DFT results

| crystal | space group | method | formation energy [eV/atom] | measured |
|---|---|---|---|---|
| H-form P4O10 | - | BLYP | -1.90 | formation enthalpy = -360 kcal/mol for P2O5, or -2.23 eV/atom (M form, 291 K, from white P, combustion calorimetry) |
| Ir3La | R-3m | r²SCAN+rVV10, corrected for spin-orbit coupling | -0.56 | - |